## amorphous InGaZnO4 (cooled at 3 K/ps), O atom (neighbours Ga at 1.87 Å (which has 4 O), Zn at 2.12 Å (5 O), In at 2.19 Å (5 O), In at 2.33 Å (5 O); 2.49 Å from the defect) at interstitial H (charge -1; as H on metal; nearest metals In at 1.9 Å, In at 2.0 Å, Ga at 2.7 Å, Ga at 2.8 Å and Zn at 3.0 Å)
HSE06 ΔSCF on r2SCAN geometries results
remark: not checked against measurements; a learned potential made the glass; usually not the lowest form at this charge; without the cell's charged background, about 0.2 eV higher per unit of positive charge
core-electron binding energy shift ΔCEBE of O 1s from the O mean in the defect-free film: -0.19 eV

## Cu2O (Pn-3m), vacancy of Cu next to interstitial H, charge 0, atom: O with 3 Cu at 1.85 Å, 1.3 Å from the defect
r2SCAN ΔSCF results
remark: such values missed their lab check
O 1s BE shift vs. pristine crystal: -0.70 eV
initial-state contribution to the O 1s core-level shift relative to the perfect crystal: -0.62 eV
core-hole screening component of the oxygen 1s XPS chemical shift vs. the defect-free crystal: -0.08 eV

## dehydrated amorphous SiO2 with strained, exposed Si sites and 1.4 free OH/nm², O atom (bonded to C, and to Si of the surface) of intact adsorbed benzaldehyde, areal coverage of 0.69 per square nanometer
PBEsol ΔSCF on r2SCAN+rVV10 geometries results
remark: not checked against measurements; one small patch, and a learned potential made the glass; the surface is metastable, as it has a lower form; at best metastable, as a reacted form is lower
core-level O 1s binding-energy shift (relative to O bonded to C in gaseous benzaldehyde): 1.86 eV

## a-In–Ga–Zn–O with cation ratio In:Ga:Zn = 4:2:3, O atom (neighbours Ga at 1.81 Å (which has 4 O), Zn at 1.92 Å (4 O), In at 2.23 Å (5 O); 3.45 Å from the defect) at an O vacancy (charge 0; the missing O was bonded to 2 In and 2 Zn; nearest metals In at 1.7 Å, In at 2.2 Å, Zn at 2.2 Å, Zn at 2.6 Å and In at 3.4 Å)
HSE06 ΔSCF on r2SCAN geometries results
remark: not checked against measurements; a learned potential made the glass
core-electron binding energy shift ΔCEBE of O 1s from the O mean in the defect-free film: -0.32 eV

## adsorbate-free Ge(100) with buckled Ge-Ge dimers in a p(2×2) arrangement, O atom (bonded to 3 Ge of the surface) of reacted O2 (split into 2 × O (on Ge)), areal coverage of 0.78 per square nanometer
HSE06 ΔSCF on r2SCAN+rVV10 geometries results
remark: not checked against measurements; other products may be lower
O 1s CLS relative to O coordinated to 2 H in an isolated H2O molecule: -4.49 eV

## a-Al2O3/(-201) β-Ga2O3 heterostructure, O atom (bonded to 3 Ga at 1.78 to 1.94 Å; 2.9 Å from the defect's centre; 1.3 Å into the β-Ga2O3 from the interface) at an O vacancy with added F (charge +1; 1.1 Å into the β-Ga2O3 from the interface) in a stack
PBEsol ΔSCF on HSE06 geometries results
remark: atoms' shifts narrowly missed their lab check; one small model of the interface; the glass has partly ordered
O 1s BE shift vs. the same atom without the defect: 0.52 eV
O 1s binding-energy shift excluding final-state screening, vs. the same atom with no defect: 0.51 eV
final-state (screening) contribution to the O 1s binding energy shift relative to the same atom in the defect-free structure: 0.01 eV

## hexagonal lanthanum(III) oxide (#164), H interstitial complexed with a native O interstitial (H_i–O_i), charge +1, on the O site with 6 La at 2.73 Å, atom: O with 1 O at 1.47 Å and 4 La at 2.46 to 3.13 Å, bonded to the defect's own O
PBEsol ΔSCF on r2SCAN geometries results
remark: such values missed their lab check
oxygen 1s core-electron binding energy minus its value at the same site in the defect-free lattice: 2.91 eV
O 1s core-level shift with respect to the site-averaged pristine bulk value: 2.65 eV

## amorphous HfO2 on amorphous SiO2, O atom (bonded to 2 Si at 1.70 to 1.74 Å and 1 Hf at 2.27 Å; 3.7 Å from the defect's centre; 0.1 Å into the amorphous HfO2 from the interface) at an O vacancy (charge +2; 3.1 Å into the amorphous SiO2 from the interface) in a stack
PBEsol ΔSCF on HSE06 geometries results
remark: atoms' shifts narrowly missed their lab check; one small model of the interface; includes a wider rearrangement of the stack
O 1s binding energy shift relative to the average inside the defect-free amorphous HfO2: 2.44 eV
initial-state (IS) core-level shift ΔEIS of O 1s, with the mean binding energy inside the defect-free amorphous HfO2 taken as zero: 1.53 eV
final-state contribution to the O 1s core-level shift relative to the mean line inside defect-free amorphous HfO2: 0.91 eV

## hydroxylated α-Al2O3(0001), with 15.3 bridging OH per nm², O atom (in F4HMoO; bonded to H and Mo; accepting 2 H bonds from O) of the adsorbed product of the step O-MoF5* + H2O → O-MoF4(OH)* + HF (earlier: MoF6 binds at O-H and loses F as HF), coverage 0.73 per nm²
HSE06 ΔSCF on r2SCAN+rVV10 geometries results
remark: not checked against measurements; the product may have lower forms; less sure, as electrons probably drifted into a level that the hole pulls down
O 1s CLS relative to O coordinated to 2 H in an isolated H2O molecule: -2.93 eV

## Al(111) (clean surface), O atom (bonded to C, and to Al of the surface) of intact adsorbed acetic acid, areal coverage of 0.91 per square nanometer
RPBE ΔSCF on r2SCAN+rVV10 geometries results
remark: not checked against measurements
O 1s binding energy shift relative to O bonded to C in gas-phase AcOH (work function of the adsorbate-free surface added): -3.07 eV

## orthorhombic Hf0.5Zr0.5O2 capacitor with TiN(111) electrodes and an excess of 5.6 oxygen atoms per nm², O atom (bonded to 3 Ti at 2.17 to 2.27 Å and 2 Zr at 2.18 to 2.43 Å; 3.3 Å from the defect's centre; 1.4 Å outside the electrode's outer plane that the polarization points away from) at Cl on O's site (1.6 Å into the orthorhombic Hf0.5Zr0.5O2 from the electrode's outer plane that the polarization points away from) in a stack
PBEsol ΔSCF on r2SCAN geometries results
remark: atoms' shifts narrowly missed their lab check; one small model of the interface; the oxide has a head-to-head domain wall
O 1s BE shift vs. the same atom without the defect: 0.24 eV
O 1s binding-energy shift excluding final-state screening, vs. the same atom with no defect: 0.24 eV
final-state (screening) contribution to the O 1s binding energy shift relative to the same atom in the defect-free structure: 0.00 eV

## non-crystalline In-Ga oxide of metal composition In:Ga = 3:1, O atom (of a hydroxyl; neighbours Ga at 1.92 Å (which has 5 O), In at 2.14 Å (6 O), In at 2.25 Å (6 O); H at 1.021 Å; 1.02 Å from the defect) at interstitial H (charge +1; as a hydroxyl; nearest metals Ga at 2.4 Å, In at 2.5 Å, Ga at 2.5 Å, In at 2.5 Å and In at 2.6 Å)
HSE06 ΔSCF on r2SCAN geometries results
remark: a learned potential made the glass; the structure isn't a minimum in HSE06; without the cell's charged background, about 0.2 eV higher per unit of positive charge
core-electron binding energy shift ΔCEBE of O 1s from the O mean in the defect-free film: 1.34 eV

## a-In–Ga–Zn–O with cation ratio In:Ga:Zn = 2:2:1, O atom (of a hydroxyl; neighbours Ga at 1.97 Å (which has 5 O), Zn at 2.08 Å (4 O), In at 2.32 Å (3 O); H at 0.987 Å; 0.99 Å from the defect) at interstitial H (charge -1; as a hydroxyl; nearest metals Ga at 2.4 Å, Zn at 2.4 Å, Ga at 2.6 Å, In at 2.8 Å and Zn at 2.9 Å)
LAK ΔSCF on r2SCAN geometries results
remark: a learned potential made the glass; it may ionize in a larger cell; metals trap two of the electrons, and in HSE06 such forms are almost never as stable as charge +1; without the cell's charged background, about 0.2 eV higher per unit of positive charge
core-electron binding energy shift ΔCEBE of O 1s from the O mean in the defect-free film: 1.79 eV

## monoclinic zirconium oxide (#14), Zr-site Ge complexed with a F interstitial (Ge_Zr–F_i), charge -3, atom: O with 1 Ge at 1.94 Å, 2 Zr at 2.07 to 2.12 Å and 1 F at 2.47 Å, 1.9 Å from the defect
PBEsol ΔSCF on r2SCAN geometries results
remark: such values missed their lab check
oxygen 1s core-electron binding energy minus its value at the same site in the defect-free lattice: -0.66 eV
O 1s core-level shift with respect to the site-averaged pristine bulk value: -0.88 eV

## a-In–Ga–Zn–O with cation ratio In:Ga:Zn = 1:3:2, O atom (neighbours Ga at 1.83 Å (which has 4 O), Zn at 1.95 Å (4 O), Zn at 1.95 Å (4 O)), pristine structure from quench run 5
HSE06 ΔSCF on r2SCAN geometries results
remark: not checked against measurements; a learned potential made the glass
core-electron binding energy shift ΔCEBE of O 1s from the O mean in the defect-free film: -0.36 eV

## non-crystalline Ga-Zn oxide of metal composition Ga:Zn = 1:2, O atom (of a hydroxyl; neighbours Ga at 1.86 Å (which has 5 O), Zn at 2.17 Å (4 O), Zn at 2.28 Å (4 O); H at 0.993 Å; 0.99 Å from the defect) at interstitial H (charge -1; as a hydroxyl; nearest metals Ga at 2.4 Å, Zn at 2.5 Å, Zn at 2.5 Å, Zn at 2.6 Å and Zn at 3.0 Å)
r2SCAN ΔSCF results
remark: a learned potential made the glass; it may ionize in a larger cell; metals trap two of the electrons, and in HSE06 such forms are almost never as stable as charge +1; without the cell's charged background, about 0.2 eV higher per unit of positive charge
core-electron binding energy shift ΔCEBE of O 1s from the O mean in the defect-free film: 0.31 eV